r2SCAN+rVV10 run on Pu2PaRb3S6 (C2/m) finished: magnetic moment at the Pa site = 1.02 Bohr magnetons, magnetic moment at the Pu site = 4.99 Bohr magnetons
DFT-r2SCAN run on AlCu3 (Pmmm) finished: wavelength at the reflectance minimum = 520 nm, dip reflectivity R_dip = 48 %
DFT-r2SCAN run on Pd4MgSc5 (P4/mmm) finished: 450 nm reflectance = 25 %, 550 nm reflectance = 49 %, 633 nm reflectance = 59 %, 650 nm reflectance = 60 %
DFT-r2SCAN run on Ga5PdCa (P4/mmm) finished: principal EFG component V_zz at the Ca site = -0.14 ×10²¹ V/m², EFG asymmetry (Ca) = 0.00, absolute value of eQV_zz/h at the calcium nucleus = 0.135 MHz, max. NQR freq. (Ca) = 0.029 MHz
DFT-r2SCAN run on IrY3 (Pnma) finished: σ_abs/V for a small spherical nanoparticle in water at λ = 400–700 nm = 18 μm²/μm³, σ_abs/V for a small spherical nanoparticle in water at λ = 700–1350 nm = 6.6 μm²/μm³
r2SCAN+rVV10 run on TlCsAsH (P3m1) finished: centre of gravity of the occupied As 4s states with respect to the top of the valence band = -10.09 eV, 4p orbital population per As atom (occupied states) = 3.7, centre of gravity of the occupied As 4p states with respect to the top of the valence band = -2.06 eV, 1s orbital population per H atom (occupied states) = 1.1, centre of gravity of the occupied H 1s states with respect to the top of the valence band = -6.36 eV
DFT-r2SCAN run on Cu4Hf3Ge4 (Immm) finished: total DOS at the Fermi energy calculated with SOC = 0.41 per eV per atom
r2SCAN+rVV10 run on CrMn2Na3Te6 (C2/m) finished: theoretical band gap including spin-orbit coupling = 0.00 eV